Calculated properties

heavily titanium-doped GaN (P63mc, 6.25% of the gallium replaced, 2.7×10²¹ dopant atoms/cm³), periodic array of neutral dopants, at the undoped r2SCAN lattice, site symmetry m, no spin-orbit coupling by TASK on r²SCAN geometries (remark: not checked against measurements; another form is close in energy, and other methods may prefer it; dopant states pin the Fermi level, so the carrier count is an estimate) → mean energy of the lowest majority-spin Ti d level in the conduction band (above the valence band edge) 3.50 eV, bottom of the lowest majority-spin Ti d level in the conduction band (above the valence band edge) 3.38 eV, top of the lowest majority-spin Ti d level in the conduction band (above the valence band edge) 3.74 eV, filling of the lowest majority-spin Ti d level in the conduction band 94 %, share on Ti of the lowest majority-spin Ti d level in the conduction band 83 %